4H-ZnS (space group P63mc); r2SCAN meta-GGA (remark: signs depend on the cell's orientation); ionic contribution to the electro-optic coefficient r$_{33}$: -0.49 pm/V; ionic contribution to the electro-optic coefficient r$_{13}$: 0.28 pm/V; ionic contribution to the electro-optic coefficient r$_{51}$: 0.28 pm/V
Rb6HgSe4 (space group P63mc); r²SCAN and r²SCAN+rVV10 (remark: signs depend on the cell's orientation); ionic contribution to the electro-optic coefficient r$_{33}$: -1.00 pm/V; ionic contribution to the electro-optic coefficient r$_{13}$: -0.59 pm/V; ionic contribution to the electro-optic coefficient r$_{51}$: -0.02 pm/V
Ag$_2$Nb$_4$O$_{11}$ (space group Cc, no. 9); r2SCAN meta-GGA (remark: signs depend on the cell's orientation); ionic contribution to the electro-optic coefficient r$_{33}$: 72.3 pm/V; ionic contribution to the electro-optic coefficient r$_{42}$: 30.0 pm/V; ionic contribution to the electro-optic coefficient r$_{31}$: -17.2 pm/V; ionic contribution to the electro-optic coefficient r$_{62}$: 8.40 pm/V; ionic contribution to the electro-optic coefficient r$_{11}$: 7.75 pm/V; ionic contribution to the electro-optic coefficient r$_{23}$: 5.28 pm/V
AsOF$_3$ (space group P1, no. 1); r²SCAN and r²SCAN+rVV10 (remark: signs depend on the cell's orientation); ionic contribution to the electro-optic coefficient r$_{11}$: -0.84 pm/V; ionic contribution to the electro-optic coefficient r$_{22}$: 1.14 pm/V; ionic contribution to the electro-optic coefficient r$_{51}$: -0.90 pm/V; ionic contribution to the electro-optic coefficient r$_{33}$: 1.10 pm/V; ionic contribution to the electro-optic coefficient r$_{31}$: 0.43 pm/V; ionic contribution to the electro-optic coefficient r$_{13}$: -0.59 pm/V
BaLaZnNbO$_6$ (space group P1, no. 1); r2SCAN meta-GGA (remark: signs depend on the cell's orientation); ionic contribution to the electro-optic coefficient r$_{33}$: -8.47 pm/V; ionic contribution to the electro-optic coefficient r$_{62}$: 4.66 pm/V; ionic contribution to the electro-optic coefficient r$_{61}$: -4.75 pm/V; ionic contribution to the electro-optic coefficient r$_{51}$: 4.63 pm/V; ionic contribution to the electro-optic coefficient r$_{22}$: 4.06 pm/V; ionic contribution to the electro-optic coefficient r$_{43}$: -2.94 pm/V
Zn$_3$SeS$_2$ (space group Cc, no. 9); r2SCAN meta-GGA (remark: signs depend on the cell's orientation); ionic contribution to the electro-optic coefficient r$_{33}$: 0.46 pm/V; ionic contribution to the electro-optic coefficient r$_{11}$: -0.32 pm/V; ionic contribution to the electro-optic coefficient r$_{62}$: 0.31 pm/V; ionic contribution to the electro-optic coefficient r$_{21}$: 0.31 pm/V; ionic contribution to the electro-optic coefficient r$_{42}$: -0.23 pm/V; ionic contribution to the electro-optic coefficient r$_{51}$: -0.23 pm/V
CaGeS$_2$ (space group Pmc2$_1$, no. 26); r2SCAN meta-GGA (remark: signs depend on the cell's orientation); ionic contribution to the electro-optic coefficient r$_{33}$: 6.63 pm/V; ionic contribution to the electro-optic coefficient r$_{51}$: 1.91 pm/V; ionic contribution to the electro-optic coefficient r$_{23}$: 3.42 pm/V; ionic contribution to the electro-optic coefficient r$_{42}$: 0.41 pm/V; ionic contribution to the electro-optic coefficient r$_{13}$: -1.34 pm/V
Zn$_4$B$_6$O$_{13}$ (space group I$\bar{4}$3m, no. 217); r2SCAN meta-GGA (remark: signs depend on the cell's orientation); ionic contribution to the electro-optic coefficient r$_{41}$: 0.48 pm/V
ZnBeSe$_2$ (space group Pmc2$_1$, no. 26); r2SCAN meta-GGA (remark: signs depend on the cell's orientation); ionic contribution to the electro-optic coefficient r$_{33}$: 0.30 pm/V; ionic contribution to the electro-optic coefficient r$_{23}$: 0.03 pm/V; ionic contribution to the electro-optic coefficient r$_{42}$: -0.07 pm/V; ionic contribution to the electro-optic coefficient r$_{51}$: 0.03 pm/V; ionic contribution to the electro-optic coefficient r$_{13}$: -0.14 pm/V
Ta$_9$NbO$_{25}$ (space group I$\bar{4}$, no. 82); r2SCAN meta-GGA (remark: signs depend on the cell's orientation); ionic contribution to the electro-optic coefficient r$_{41}$: 0.30 pm/V; ionic contribution to the electro-optic coefficient r$_{63}$: 0.14 pm/V; ionic contribution to the electro-optic coefficient r$_{13}$: -0.14 pm/V; ionic contribution to the electro-optic coefficient r$_{51}$: 0.03 pm/V
CaLa$_2$HfO$_6$ (space group R3, no. 146); r2SCAN meta-GGA (remark: signs depend on the cell's orientation); ionic contribution to the electro-optic coefficient r$_{13}$: -3.69 pm/V; ionic contribution to the electro-optic coefficient r$_{11}$: -1.21 pm/V; ionic contribution to the electro-optic coefficient r$_{22}$: -1.04 pm/V; ionic contribution to the electro-optic coefficient r$_{33}$: 0.37 pm/V; ionic contribution to the electro-optic coefficient r$_{51}$: -0.15 pm/V; ionic contribution to the electro-optic coefficient r$_{41}$: 0.10 pm/V
ScGaO$_3$ (space group P6$_3$cm, no. 185); r2SCAN meta-GGA (remark: signs depend on the cell's orientation); ionic contribution to the electro-optic coefficient r$_{33}$: -1.12 pm/V; ionic contribution to the electro-optic coefficient r$_{51}$: 0.47 pm/V; ionic contribution to the electro-optic coefficient r$_{13}$: -0.03 pm/V
RbIO$_2$F$_2$ (space group Pca2$_1$, no. 29); r2SCAN meta-GGA (remark: signs depend on the cell's orientation); ionic contribution to the electro-optic coefficient r$_{33}$: 2.41 pm/V; ionic contribution to the electro-optic coefficient r$_{42}$: 1.04 pm/V; ionic contribution to the electro-optic coefficient r$_{13}$: 0.55 pm/V; ionic contribution to the electro-optic coefficient r$_{23}$: 0.12 pm/V; ionic contribution to the electro-optic coefficient r$_{51}$: 0.31 pm/V
SeS (space group C2, no. 5); r²SCAN and r²SCAN+rVV10 (remark: signs depend on the cell's orientation); ionic contribution to the electro-optic coefficient r$_{63}$: -0.21 pm/V; ionic contribution to the electro-optic coefficient r$_{22}$: -0.77 pm/V; ionic contribution to the electro-optic coefficient r$_{52}$: -0.26 pm/V; ionic contribution to the electro-optic coefficient r$_{41}$: 0.22 pm/V; ionic contribution to the electro-optic coefficient r$_{12}$: 0.69 pm/V; ionic contribution to the electro-optic coefficient r$_{43}$: -0.73 pm/V
TlZnAsO4 (space group P21); r2SCAN meta-GGA (remark: signs depend on the cell's orientation); ionic contribution to the electro-optic coefficient r$_{22}$: -1.69 pm/V; ionic contribution to the electro-optic coefficient r$_{43}$: 1.15 pm/V; ionic contribution to the electro-optic coefficient r$_{32}$: 0.77 pm/V; ionic contribution to the electro-optic coefficient r$_{52}$: -0.70 pm/V; ionic contribution to the electro-optic coefficient r$_{41}$: 0.63 pm/V; ionic contribution to the electro-optic coefficient r$_{61}$: 0.39 pm/V
CH3NH3AsO2·H2O (space group P21); r²SCAN and r²SCAN+rVV10 (remark: signs depend on the cell's orientation); ionic contribution to the electro-optic coefficient r$_{22}$: -0.62 pm/V; ionic contribution to the electro-optic coefficient r$_{63}$: -0.31 pm/V; ionic contribution to the electro-optic coefficient r$_{43}$: 0.42 pm/V; ionic contribution to the electro-optic coefficient r$_{32}$: 0.40 pm/V; ionic contribution to the electro-optic coefficient r$_{52}$: -0.11 pm/V; ionic contribution to the electro-optic coefficient r$_{12}$: 0.18 pm/V